{"compound": "HfZrN2", "space_group": "Pmmn", "system": "(010) surface, 6.8 Å film", "method": "r²SCAN", "density of states within about 0.2 eV of the Fermi level [states/eV per atom]": 0.324}
{"compound": "ZrAgAl", "system": "(100) film, about 11 Å thick, with Pd for the outermost Ag", "method": "r²SCAN", "density of states within about 0.2 eV of the Fermi level [states/eV per atom]": 0.656}
{"compound": "hexagonal Ga6LaCa2", "space_group": "No. 191", "system": "(10-10) slab, 12.7 Å thick film", "method": "WC", "density of states within about 0.2 eV of the Fermi level [states/eV per atom]": 0.798}
{"compound": "MoNb4", "system": "(110) film, ≈10-Å-thick layer, film plane {310} in the underlying cubic frame, outermost Nb exchanged for Ni", "method": "r²SCAN", "density of states within about 0.2 eV of the Fermi level [states/eV per atom]": 0.916}
{"compound": "hexagonal GaScMg", "space_group": "No. 194", "method": "r²SCAN+SOC", "density of states within about 0.2 eV of the Fermi level [states/eV per atom]": 0.206}
{"compound": "monoclinic AlIn2Sb3", "space_group": "No. 8", "system": "(010) slab, 11.5 Å thick film", "method": "GGA-PBEsol", "density of states within about 0.2 eV of the Fermi level [states/eV per atom]": 0.436}
{"compound": "orthorhombic RhIr5", "space_group": "No. 38", "method": "GAM", "density of states within about 0.2 eV of the Fermi level [states/eV per atom]": 1.347}
{"compound": "orthorhombic PdCaAs2", "space_group": "No. 63", "system": "(001) slab, 4.6 Å thick film", "method": "GGA-PBEsol", "density of states within about 0.2 eV of the Fermi level [states/eV per atom]": 0.548}
{"compound": "cubic AlRhRuSi", "space_group": "No. 216", "system": "(110) slab, 8.3 Å thick film", "method": "vdW-DF3-opt1", "density of states within about 0.2 eV of the Fermi level [states/eV per atom]": 0.422}
{"compound": "tetragonal Ni2CaSiAs", "space_group": "No. 107", "system": "(100) slab, 4.0 Å thick film", "method": "HSE", "density of states within about 0.2 eV of the Fermi level [states/eV per atom]": 0.482}
{"compound": "hexagonal Zn2CuIrBa4", "space_group": "No. 187", "system": "(11-20) slab, 11.1 Å thick film", "method": "GGA-PBEsol", "density of states within about 0.2 eV of the Fermi level [states/eV per atom]": 0.701}
{"compound": "V2CoNi2Si4", "space_group": "I4mm", "method": "r²SCAN", "density of states within about 0.2 eV of the Fermi level [states/eV per atom]": 0.541, "shear modulus (Hill average) [GPa]": 56.73, "Young's modulus (Hill average) [GPa]": 154.2, "elastic constant C11 [GPa]": 289.8, "elastic constant C12 [GPa]": 110.9, "elastic constant C13 [GPa]": 139.4}
{"compound": "tetragonal Mg2Ba3", "space_group": "No. 123", "system": "(101) slab, 4.2 Å thick film", "method": "HSE", "density of states within about 0.2 eV of the Fermi level [states/eV per atom]": 1.464}
{"compound": "rhombohedral molybdenum(III) oxide", "space_group": "No. 167", "system": "(10-11) slab, 9.7 Å thick film", "method": "r²SCAN", "density of states within about 0.2 eV of the Fermi level [states/eV per atom]": 0.331}
{"compound": "FePt2", "space_group": "I4/mmm", "method": "WC", "density of states within about 0.2 eV of the Fermi level [states/eV per atom]": 0.788, "mean Fermi velocity [10⁵ m/s]": 4.785, "spin polarisation near the Fermi level [%]": -16.69, "largest spin moment on one atom [μB]": 2.879, "orbital moment of the most magnetic element [μB]": 0.073}
{"compound": "YbAg2Si2", "space_group": "I4/mmm", "method": "GGA-PBEsol", "density of states within about 0.2 eV of the Fermi level [states/eV per atom]": 1.321}